First-principles data

As measured, CdTeO3 (phase not stated) has a band gap of 3.9 eV (direct). With an optimally tuned hybrid with spin-orbit coupling, we obtain for CdTeO3 in Pnma a calculated VBM–CBM gap of 4.51 eV.
With HSE, we obtain for RbH2PO3 in P1 a calculated VBM–CBM gap of 7.39 eV.
Calculations on the sodium aluminum oxide Na$_{7}$Al$_{3}$O$_{8}$ in No. 2 with HSE yield a calculated VBM–CBM gap of 4.56 eV.
Calculations on Si3P5 in Pm-3m with GGA-PBEsol yield a calculated VBM–CBM gap of 0.00 eV.
With r²SCAN, we obtain for BeCu$_{2}$Se$_{4}$Si in No. 121 a calculated VBM–CBM gap of 1.00 eV.
With HSE, we obtain for CsK2P in Fm-3m a calculated VBM–CBM gap of 2.08 eV.
With HSE, we obtain for smithsonite (ZnCO3) in R-3c a calculated VBM–CBM gap of 5.83 eV.
Calculations on Br$_{2}$Te in No. 63 with HSE yield a calculated VBM–CBM gap of 0.86 eV.
Calculations on RhVO4 in Cmmm with HSE yield a calculated VBM–CBM gap of 0.00 eV.
Calculations on the mercury tin sulfide Hg$_{2}$Sn$_{3}$S$_{8}$ in No. 12 with HSE yield a calculated VBM–CBM gap of 1.50 eV.
Calculations on GeLi$_{2}$S$_{3}$ in No. 9 with HSE yield a calculated VBM–CBM gap of 3.62 eV.
Calculations on the lithium magnesium oxide Li$_{2}$Mg$_{4}$O$_{5}$ in No. 166 with HSE yield a calculated VBM–CBM gap of 5.97 eV.
Calculations on MoPoTe in Pnma (start: r²SCAN) with GW (G0W0 from r2SCAN) yield a calculated VBM–CBM gap of 1.04 eV.
Calculations on I$_{2}$Pb$_{2}$Te in No. 156 with HSE yield a calculated VBM–CBM gap of 1.82 eV.
With HSE, we obtain for the cesium mercury phosphide CsHg$_{4}$P$_{3}$ in No. 38 a calculated VBM–CBM gap of 0.17 eV.
Calculations on F$_{4}$GaH$_{4}$N in No. 120 with HSE yield a calculated VBM–CBM gap of 8.03 eV.